First-principles data

r2SCAN run on Ca3La2Pt4 in P2_1/c finished: mean net atomic charge of Ca from Bader analysis = 1.33 e, mean net atomic charge of La from Bader analysis = 1.50 e, mean net atomic charge of Pt from Bader analysis = -1.75 e
r2SCAN run on BiCoSe2 in R-3m finished: Co quadrupolar coupling magnitude = 36.9 MHz, highest-frequency Co NQR line = 7.91 MHz, electric field gradient (EFG) Vzz at selenium nuclei = 8.84 ×10²¹ V/m², asymmetry parameter of the electric field gradient at Se = 0.00